Relaxed structures from a DFT study of cyclo[C(CH3)CH(O)CHCCH] adsorbed on Ir(100)

They can include metastable forms and reference structures, such as a clean host or a free molecule. Learned potentials proposed many of the starting structures, and made any amorphous part.

A slab (C6H6Ir80O), relaxed in rev-vdW-DF2 with the first 48 atoms held:
93
Lattice="10.9144 0 0 0 10.9144 0 0 0 25" pbc="T T F"
Ir 0 0 6
Ir 2.729 0 6
Ir 5.457 0 6
Ir 8.186 0 6
Ir 0 2.729 6
Ir 2.729 2.729 6
Ir 5.457 2.729 6
Ir 8.186 2.729 6
Ir 0 5.457 6
Ir 2.729 5.457 6
Ir 5.457 5.457 6
Ir 8.186 5.457 6
Ir 0 8.186 6
Ir 2.729 8.186 6
Ir 5.457 8.186 6
Ir 8.186 8.186 6
Ir 1.364 1.364 7.929
Ir 4.093 1.364 7.929
Ir 6.822 1.364 7.929
Ir 9.55 1.364 7.929
Ir 1.364 4.093 7.929
Ir 4.093 4.093 7.929
Ir 6.822 4.093 7.929
Ir 9.55 4.093 7.929
Ir 1.364 6.822 7.929
Ir 4.093 6.822 7.929
Ir 6.822 6.822 7.929
Ir 9.55 6.822 7.929
Ir 1.364 9.55 7.929
Ir 4.093 9.55 7.929
Ir 6.822 9.55 7.929
Ir 9.55 9.55 7.929
Ir 0 0 9.859
Ir 2.729 0 9.859
Ir 5.457 0 9.859
Ir 8.186 0 9.859
Ir 0 2.729 9.859
Ir 2.729 2.729 9.859
Ir 5.457 2.729 9.859
Ir 8.186 2.729 9.859
Ir 0 5.457 9.859
Ir 2.729 5.457 9.859
Ir 5.457 5.457 9.859
Ir 8.186 5.457 9.859
Ir 0 8.186 9.859
Ir 2.729 8.186 9.859
Ir 5.457 8.186 9.859
Ir 8.186 8.186 9.859
Ir 1.368 1.37 11.809
Ir 4.074 1.36 11.83
Ir 6.814 1.372 11.795
Ir 9.548 1.387 11.797
Ir 1.358 4.098 11.844
Ir 4.069 4.068 11.848
Ir 6.821 4.099 11.808
Ir 9.573 4.092 11.85
Ir 1.353 6.839 11.837
Ir 4.094 6.814 11.806
Ir 6.832 6.815 11.809
Ir 9.559 6.83 11.831
Ir 1.381 9.54 11.83
Ir 4.113 9.537 11.801
Ir 6.828 9.542 11.803
Ir 9.544 9.537 11.808
Ir 8.161 0.006 13.609
Ir 10.856 0.043 13.607
Ir 5.476 2.726 13.64
Ir 8.162 2.73 13.637
Ir 2.733 5.459 13.64
Ir 5.463 5.456 13.64
Ir 8.181 5.462 13.643
Ir 5.482 8.177 13.627
Ir 8.183 8.188 13.645
Ir 5.483 10.907 13.621
Ir 2.799 0.018 13.71
Ir 2.749 2.718 13.724
Ir 10.854 2.716 13.715
Ir -0.001 5.495 13.662
Ir 2.789 8.122 13.66
Ir 0.014 8.227 13.807
C 0.663 9.639 15.208
O 1.261 2.283 15.326
C 2.13 9.718 15.428
C 0.106 0.012 15.67
C 2.52 0.173 15.797
H 2.683 8.861 15.863
C 1.244 0.991 16.042
H 10.057 0.096 16.179
H 4.564 10.74 16.423
H 4.023 1.516 16.569
C 3.706 0.468 16.675
H 1.176 1.293 17.104
H 3.438 0.295 17.733

A slab (C6H6Ir80O), relaxed in rev-vdW-DF2 with the first 48 atoms held:
93
Lattice="10.9144 0 0 0 10.9144 0 0 0 25" pbc="T T F"
Ir 0 0 6
Ir 2.729 0 6
Ir 5.457 0 6
Ir 8.186 0 6
Ir 0 2.729 6
Ir 2.729 2.729 6
Ir 5.457 2.729 6
Ir 8.186 2.729 6
Ir 0 5.457 6
Ir 2.729 5.457 6
Ir 5.457 5.457 6
Ir 8.186 5.457 6
Ir 0 8.186 6
Ir 2.729 8.186 6
Ir 5.457 8.186 6
Ir 8.186 8.186 6
Ir 1.364 1.364 7.929
Ir 4.093 1.364 7.929
Ir 6.822 1.364 7.929
Ir 9.55 1.364 7.929
Ir 1.364 4.093 7.929
Ir 4.093 4.093 7.929
Ir 6.822 4.093 7.929
Ir 9.55 4.093 7.929
Ir 1.364 6.822 7.929
Ir 4.093 6.822 7.929
Ir 6.822 6.822 7.929
Ir 9.55 6.822 7.929
Ir 1.364 9.55 7.929
Ir 4.093 9.55 7.929
Ir 6.822 9.55 7.929
Ir 9.55 9.55 7.929
Ir 0 0 9.859
Ir 2.729 0 9.859
Ir 5.457 0 9.859
Ir 8.186 0 9.859
Ir 0 2.729 9.859
Ir 2.729 2.729 9.859
Ir 5.457 2.729 9.859
Ir 8.186 2.729 9.859
Ir 0 5.457 9.859
Ir 2.729 5.457 9.859
Ir 5.457 5.457 9.859
Ir 8.186 5.457 9.859
Ir 0 8.186 9.859
Ir 2.729 8.186 9.859
Ir 5.457 8.186 9.859
Ir 8.186 8.186 9.859
Ir 6.792 1.347 11.837
Ir 1.376 1.359 11.818
Ir 4.092 1.355 11.839
Ir 9.538 1.37 11.795
Ir 1.355 4.101 11.799
Ir 4.096 4.089 11.796
Ir 6.829 4.088 11.8
Ir 9.547 4.101 11.804
Ir 1.365 6.836 11.844
Ir 4.087 6.831 11.812
Ir 6.838 6.821 11.802
Ir 9.57 6.832 11.826
Ir 4.092 9.548 11.835
Ir 9.556 9.542 11.806
Ir 6.815 9.555 11.816
Ir 1.379 9.551 11.853
Ir 8.185 0.003 13.632
Ir 10.84 0.053 13.609
Ir 8.185 2.734 13.631
Ir 10.903 2.749 13.628
Ir 2.719 2.753 13.623
Ir 5.456 2.751 13.634
Ir 2.741 5.414 13.62
Ir 5.47 5.442 13.624
Ir 10.91 5.45 13.641
Ir 8.188 5.454 13.632
Ir 5.519 8.157 13.611
Ir 8.209 8.185 13.636
Ir 5.519 10.887 13.732
Ir 2.599 0.053 13.765
Ir 10.87 8.217 13.766
Ir 2.883 8.079 13.857
C 1.275 8.718 15.231
O 3.989 10.875 15.299
C 1.779 10.099 15.538
C 2.202 7.778 15.845
C 3.475 8.455 15.983
C 3.207 9.948 16.121
H 1.105 10.774 16.088
H 1.977 6.758 16.159
H 5.597 8.33 16.413
H 4.735 6.769 16.483
C 4.649 7.845 16.693
H 3.353 10.277 17.168
H 4.516 7.981 17.782
